BaSr₃Zr₂O₈ (Amm2); SevenNet-0 (machine-learned potential) (remark: doubtful: the cell and its end members may not have kept one structure); alloy formation enthalpy from the I4/mmm parent compounds Sr₂ZrO₄ and Ba₂ZrO₄ 8.778 meV atom⁻¹